Computed values

non-crystalline Si3N4 with 4.3 surface NH2 and 4.3 surface NH per square nanometer, reaction [C5H9O2]* + HfCl4 → Cl* + [C5H9O2]HfCl3 at a full inhibitor layer of pivalic acid (bound by tBuCOOH + NH2* → C5H9O2* + NH3; 3.4 per nm²), less one molecule per cell,, 1.16 nm² cell, gas at 10 Pa
functional: transition-state theory on rev-vdW-DF2//r²SCAN+rVV10
remark: not checked against measurements; an unconfirmed saddle; its edge-sharing tetrahedra may be unusually reactive; one patch of a glass that a learned potential made; the slab has a lower form; with estimated vibrations
log10 of the rate constant of the reaction from the adsorbed state in s⁻¹ (250 °C): -4.3

amorphous HfO2 surface bearing 6.7 OH groups per nm², reaction O-[C3H9Si]* + Hf(NMe2)4 → O-Hf(NMe2)3* + [C3H9Si]NMe2 (Hf(NMe2)4 = tetrakis(dimethylamido)hafnium) at a full inhibitor layer of methoxytrimethylsilane (bound by SiMe3(OMe) + H* → SiC3H9* + CH4O; 2.5 per nm²), less one molecule per cell,, 1.19 nm² cell, gas at 10 Pa
functional: transition-state theory on optB88-vdW//r²SCAN+rVV10
remark: not checked against measurements; one patch of a glass that a learned potential made; with estimated vibrations
log10 of the rate constant of the reaction from the adsorbed state in s⁻¹ (250 °C): -7.2

amorphous SiO2 with 4.1 OH per nm², reaction Mo(CO)6 → Mo(CO)5* + CO at a full inhibitor layer of butylphosphonic acid (bound by BuPO3H2 + OH* → PC4H10O3* + H2O; 3.4 per nm²), less one molecule per cell,, 1.45 nm² cell, gas at 10 Pa
functional: transition-state theory on HSE06-D3(BJ)//r²SCAN+rVV10
remark: not checked against measurements; from a constrained structure, not a true saddle; one patch of a glass that a learned potential made; the slab has a lower form; with estimated vibrations
log10 of the rate constant of the reaction from the adsorbed state in s⁻¹ (250 °C): -10.8

amorphous Al2O3 surface bearing 7.2 OH groups per nm², reaction O-[C4H12NSi]* + WF6 → O-WF5* + [C4H12NSi]F at a full inhibitor layer of bis(dimethylamino)dimethylsilane (bound by SiMe2(NMe2)2 + H* → SiC4H12N* + C2H7N; 1.8 per nm²), 1.11 nm² cell, gas at 10 Pa
functional: transition-state theory on rev-vdW-DF2//r²SCAN+rVV10
remark: not checked against measurements; an unconfirmed saddle; one patch of a glass that a learned potential made; the slab has a lower form; with estimated vibrations
log10 of the rate constant of the reaction from the adsorbed state in s⁻¹ (400 °C): 1.0

clean (0001) surface of ruthenium, reaction Ta(NMe2)5 → Ta(NMe2)4* + NMe2* (Ta(NMe2)5 = pentakis(dimethylamido)tantalum) at a full inhibitor layer of aniline (bound by aniline → C6H6N* + ½ H2; 1.9 per nm²), 1.57 nm² cell, gas at 10 Pa
functional: transition-state theory on rev-vdW-DF2//r²SCAN+rVV10
remark: not checked against measurements; with estimated vibrations
log10 of the rate constant of the reaction from the adsorbed state in s⁻¹ (250 °C): -8.7

clean (110) surface of tungsten, reaction Ru(tmm)(CO)3 → C7H5O3Ru* + H* (by C-H scission; Ru(tmm)(CO)3 = tricarbonyl(trimethylenemethane)ruthenium) at a full inhibitor layer of 3-hexyne (bound by hexyne → C6H9* + ½ H2; 3.4 per nm²), 1.48 nm² cell, gas at 10 Pa
functional: transition-state theory on optB88-vdW//r²SCAN+rVV10
remark: not checked against measurements; the top may be a constrained point on the way into the layer; with estimated vibrations
log10 of the rate constant of the reaction from the adsorbed state in s⁻¹ (250 °C): -19.1

clean (111) surface of copper, reaction HfCp(NMe2)3 → Hf(C5H5)(NMe2)2* + NMe2* (HfCp(NMe2)3 = (cyclopentadienyl)tris(dimethylamido)hafnium) at a full inhibitor layer of CF3COOH (bound by CF3COOH → C2O2F3* + ½ H2; 6.1 per nm²), less one molecule per cell,, 1.48 nm² cell, gas at 10 Pa
functional: transition-state theory on optB88-vdW//r²SCAN+rVV10
remark: not checked against measurements; a surface atom is drawn up, over an unknown barrier; from a constrained structure, not a true saddle; the adsorbed precursor is ionized, so this holds only at about one per cell; the inhibitors move aside, over an unknown barrier; with estimated vibrations
log10 of the rate constant of the reaction from the adsorbed state in s⁻¹ (250 °C): -3.5